Crystal; Symmetry; Case; Theory; Remark; Result
Cd3S2Se; P-3m1, trigonal; -; LDA; doubtful; mean density of states in a window of roughly ±0.2 eV centred on EF 0.148 states/eV per atom
GaFe3Mn3Ge; P4mm, tetragonal; (001) biaxial strain, ε = +0.75%; PBE; -; "mean density of states in a window of roughly ±0.2 eV centred on EF 0.720 states/eV per atom; spin polarization near the Fermi level 23.55 %; largest local magnetic moment (spin contribution) 2.116 Bohr magnetons; strain-induced change in total energy 0.634 meV/atom; average of the two in-plane principal stresses (tension taken as positive) 1.077 GPa"
AlCuAuNi; F-43m, cubic; -; LDA; -; "mean density of states in a window of roughly ±0.2 eV centred on EF 0.433 states/eV per atom; average Fermi velocity 7.951 10⁵ m/s"
NiCoGeSi; P21, monoclinic; (001) biaxial strain, ε = -0.8%; PBE; -; "mean density of states in a window of roughly ±0.2 eV centred on EF 0.453 states/eV per atom; strain-induced change in total energy 1.042 meV/atom; average of the two in-plane principal stresses (tension taken as positive) -1.876 GPa"
Bi3Sb; Cm, monoclinic; under uniaxial strain of +2.25% in the [100] direction; r2SCAN+D4; doubtful; mean density of states in a window of roughly ±0.2 eV centred on EF 0.065 states/eV per atom
RuSi2; Fm-3m; on the lattice of CoSi2; PBE; -; "mean density of states in a window of roughly ±0.2 eV centred on EF 0.606 states/eV per atom; average Fermi velocity 6.368 10⁵ m/s; c11 316.1 GPa; c12 357.2 GPa; c44 -40.35 GPa"
antiperovskite GaCr3N; Pm-3m, cubic; -; LDA; -; mean density of states in a window of roughly ±0.2 eV centred on EF 0.949 states/eV per atom
A15 GaV3; -; ↑↓↑↓ spin stacking of (111) planes; WC; -; "mean density of states in a window of roughly ±0.2 eV centred on EF 1.901 states/eV per atom; largest local magnetic moment (spin contribution) 0.001 Bohr magnetons"